Simulation summary

rhombohedral O24 P6 Ta3 Te1 in R3, No. 146 was studied in r²SCAN, where its Te 5p PDOS per atom integrated over occupied states equals 1.3, its centre of gravity of the occupied Te 5p states with respect to the top of the valence band equals -9.61 eV, its O 2p PDOS per atom integrated over occupied states equals 4.7 and its centre of gravity of the occupied O 2p states with respect to the top of the valence band equals -6.86 eV.
Within r²SCAN, monoclinic Ca1 Mg9 Zn3 in C2/m, No. 12 is found to have a real part of the dielectric function at 633 nm of -25 and an imaginary part of the dielectric function at 633 nm of 18.
Within r²SCAN, cubic Al3 Mn2 Si1 in Fd-3m, No. 227 is found to have a Mn 3d PDOS at EF (states/eV/Mn atom) of 0.56, an Al 3p PDOS at EF (states/eV/Al atom) of 0.11 and a Si 3p PDOS at EF (states/eV/Si atom) of 0.11.
Within r²SCAN, tetragonal Al1 Nb5 Sn2 in I4/mcm, No. 140 is found to have a resistivity–mean free path product along the worst axis of 24.6 ×10⁻¹⁶ Ω m².